First-principles data

* reaction Sc(N(CH3)2)3(g) + Si2H6(g) → Sc(N(CH3)2)2(SiH3)(g) + SiH3N(CH3)2(g): ωB97M-V//ωB97X-D3(BJ) (remark: not checked against measurements) enthalpy of reaction at 298 K 39.5 kJ/mol, ΔG_r at 1 bar and 100 °C 28.1 kJ/mol, ΔG_r at 1 bar and 200 °C 25.3 kJ/mol, ΔG_r at 1 bar and 300 °C 22.6 kJ/mol, ΔG_r at 1 bar and 400 °C 19.9 kJ/mol